[LDA] BeCdZn2S4 (I-42m): hole effective mass (harmonic mean over directions) = 0.494 m₀
[TPSS] RbNaCdS2 (I-4m2): hole effective mass (harmonic mean over directions) = 0.927 m₀
[WC] ordered Sn0.5Ge0.5Se2 (P-42c) (remark: doubtful: the gap is so narrow that the bands may be inverted): hole effective mass (harmonic mean over directions) = 0.211 m₀
[MGGAC] LiBaInSb2 (I-4m2): hole effective mass (harmonic mean over directions) = 0.186 m₀